Computed values

the aqueous oxidation of the Si-H bond of SiH2(GeH3)-H (a cluster model of SiGe) by H2O2 with HF, 3 further explicit waters, etchant at 1 mol/L, its parts already together, multistep oxidation by ωB97M-V/SMD//B3LYP-D4 (remark: this method missed its lab check) -> Gibbs energy barrier at 25 °C (largest rise from the reactants or any minimum reached first) 141.0 kJ/mol, log10 of the Eyring rate per bond in s⁻¹ (25 °C, 1 mol/L of preassociated etchant) -11.9
F⁻-induced scission of the Si-Cl bond of the halogen-etched Si model cluster Si(SiH3)3-Cl in water, cluster-continuum, 1 added explicit waters, etchant at 1 M, addition–elimination via an adduct by ωB97M-V/C-PCM//B3LYP-D4 (remark: this method missed its lab check; rough, as its top isn't a saddle; with so few waters the barrier may be far off) -> Gibbs energy barrier at 25 °C (largest rise from the reactants or any minimum reached first) 26.2 kJ/mol, log10 of the Eyring rate per bond in s⁻¹ (25 °C, 1 mol/L of etchant) 8.2
the aqueous cleavage of the Si-N bond of Si(CH3)(NH2)2-NHSiH3 (a cluster model of SiCN) by H2F3⁻, 3 further explicit waters, etchant at 1 mol/L, associative path by r2SCAN-D4/SMD//B3LYP-D4 (remark: this method missed its lab check; probably overstates the barrier, as another protonated group would leave first; ωB97M-V's Si-N barriers are far below those from measured etch rates) -> Gibbs energy barrier at 25 °C (largest rise from the reactants or any minimum reached first) 38.9 kJ/mol, log10 of the Eyring rate per bond in s⁻¹ (25 °C, 1 mol/L of etchant) 6.0
the aqueous cleavage of the Si-Si bond of SiH3-SiH3 (a cluster model of silicon) by HF2⁻, 4 further explicit waters, etchant at 1 mol/L, associative path by PBE0-D3(BJ)/SMD//B3LYP-D4 (remark: this method missed its lab check) -> Gibbs energy barrier at 25 °C (largest rise from the reactants or any minimum reached first) 97.9 kJ/mol, log10 of the Eyring rate per bond in s⁻¹ (25 °C, 1 mol/L of etchant) -4.4